Simulation summary

Formula & Symmetry & System & Functional & Result \\
\hline
SnSeTe & C2/m & +0.5% biaxial strain in the (100) plane & LDA & calculated band gap 0.00 eV \\
trigonal Hf3Pt2S7Se3 & P3m1 & - & PET-MAD-S 1.6+D3(BJ) (machine-learned potential) & ΔEf -1.27 eV per atom \\
AlBPSb & Pm & - & r2SCAN & mean distance between the boron site and the 4 closest atoms 2.185 angstrom \\
tetragonal CaLaSe2 & P4/mmm & (001) biaxial strain, ε = -1.5% & HSEsol+SOC & near-Fermi-level density of states (DOS, window half-width ≈ 0.2 eV) 0.240 states/eV per atom; average vF 9.257 10⁵ m/s; E_strained − E_unstrained 7.208 meV atom⁻¹; average in-plane stress (σxx + σyy)/2 (tensile > 0) -3.037 GPa \\